At the AM05 level, PbTa4C4Sn in P3m1, no. 156 (remark: doubtful: it includes the strain energy of another functional's geometry) shows a formation energy of 0.22 eV per atom.
According to PET-OMAD-S (machine-learned potential), 27R-silicon carbide has a formation energy of -0.27 eV per atom. In experiments on SiC (β, F-43m), the formation enthalpy is -66.88 kJ/mol, or -0.3466 eV/atom (298 K).
At the PBE+U level, yttrium manganese oxide (YMn7O12) in Im-3, no. 204 shows a formation energy of -2.23 eV per atom.
At the PBE+U level, cesium manganese zinc fluoride (Cs3Mn2ZnF9) in P63/mmc, no. 194 shows a formation energy of -2.93 eV per atom.
At the DFT (LDA) level, MoReTe4 in P-6m2 (remark: doubtful: it includes the strain energy of another functional's geometry) shows a formation energy of -0.04 eV per atom.
According to MS2, titanium orthosilicate in Cmmm, no. 65 has a formation energy of -2.81 eV per atom.
According to DFT-PBEsol, LiMgSb in P4/nmm has a formation energy of -0.52 eV per atom.
According to r2SCAN+rVV10, NbSSe in P-3m1, no. 164 (remark: doubtful: it includes the strain energy of another functional's geometry) has a formation energy of -1.09 eV per atom.
According to DFT-r2SCAN, potassium gold scandium chloride (K2AuScCl6) in Fm-3m, no. 225 has a formation energy of -1.84 eV per atom.
At the DFT-PBE level, yttrium indium aluminum nitride (YInAlN3) in P21, no. 4 shows a formation energy of -0.93 eV per atom.
At the DFT-PBE level, SnPN3 in Amm2, no. 38 (remark: doubtful) shows a formation energy of 0.07 eV per atom.
According to DFT-PBEsol, ferroelectric LiNbO3 in R3c has a formation energy of -2.68 eV per atom. In the lab, it shows a formation enthalpy of -1338 kJ/mol, or -2.774 eV/atom.
According to PET-OMat-S (machine-learned potential), ordered InAs0.75Sb0.25 in Pmm2, no. 25 has a formation energy of -0.19 eV per atom.
According to DFT-r2SCAN, MnCo7 in P4/mmm (remark: doubtful: it includes the strain energy of another functional's geometry) has a formation energy of 0.04 eV per atom.
At the PET-OMAD-S (machine-learned potential) level, Hg2Zn3S4Se in R3m, no. 160 shows a formation energy of -0.51 eV per atom.
At the revPBE level, Al3NP2 in P3m1 shows a formation energy of -0.61 eV per atom.
At the MACE-MPA-0 (machine-learned potential) level, B4NPAs2 in R3m, no. 160 shows a formation energy of 0.01 eV per atom.
According to DFT-PBEsol, hafnium tantalum niobium carbide (HfTa2NbC4) in R3m, no. 160 has a formation energy of -0.77 eV per atom.
At the DFT-PBEsol level, AuIn2 intermetallic in Fm-3m, no. 225 shows a formation energy of -0.25 eV per atom. As measured, it has a formation enthalpy of -18 kcal/mol (298.15 K).
At the PBE+D3(BJ) level, lead zinc sulfide (Pb3ZnS4) in R-3m, no. 166 shows a formation energy of -0.61 eV per atom.
According to PET-OMat-S+D3(BJ) (machine-learned potential), mercury zinc telluride (Hg2ZnTe3) in C2, no. 5 has a formation energy of -0.16 eV per atom.
At the DFT-PBE level, SrCaPBr in P4/mmm, no. 123 (remark: doubtful: it includes the strain energy of another functional's geometry) shows a formation energy of -1.46 eV per atom.
At the PET-MAD-S 1.6 (machine-learned potential) level, SiHfCN in Cm, no. 8 shows a formation energy of -0.57 eV per atom.
At the DFT-PBEsol level, α-manganese sulfide (remark: not the ground state) shows a formation energy of -0.47 eV per atom. In the lab, MnS (Fm-3m) shows a formation enthalpy of -51.2 kcal/mol (α, 298 K).
At the PBE+U level, sodium manganese iron fluoride (Na2MnFeF7) in Imma, no. 74 shows a formation energy of -2.90 eV per atom.
According to DFT-r2SCAN, strontium lead zirconium oxide (SrPbZr2O6) in Pmm2, no. 25 (remark: doubtful: it includes the strain energy of another functional's geometry) has a formation energy of -3.19 eV per atom.
According to PET-OMAD-S+D3(BJ) (machine-learned potential), PbGeSiN4 in Pm, no. 6 has a formation energy of -0.03 eV per atom.
At the DFT-r2SCAN level, In2GaAlS6 in Cm shows a formation energy of -0.86 eV per atom.
At the SevenNet-0 (machine-learned potential) level, zinc fluoride in Fm-3m, no. 225 shows a formation energy of -2.16 eV per atom. In the lab, ZnF2 (P42/mnm) shows a formation enthalpy of -764.9 kJ/mol (298 K).
At the DFT-PBE level, cesium titanium tungsten bromide (Cs2TiWBr6) in P-3m1, no. 164 shows a formation energy of -1.09 eV per atom.
At the PBE+D3(BJ) level, HfSSe in R3m, no. 160 shows a formation energy of -1.33 eV per atom.
At the DFT (LDA) level, tantalum molybdenum telluride (TaMoTe4) in P-6m2, no. 187 (remark: doubtful: it includes the strain energy of another functional's geometry) shows a formation energy of -0.30 eV per atom.